DFT results

[HSE06 on r2SCAN geometries] a-InGaZnO4 at a low density of 5.53 g/cm³, O atom (bonded to 3 In and 1 Zn; to 3 In without the defect; 3.90 Å from the defect) at interstitial H (charge +1; as a hydroxyl; nearest metals Zn at 2.4 Å, Zn at 2.5 Å, Zn at 2.7 Å, In at 3.1 Å and Ga at 3.4 Å) (remark: such values missed their lab check; a learned potential made the glass; includes a lasting rearrangement of the glass): C_Q (e²qQ/h) of ¹⁷O = 2.53 MHz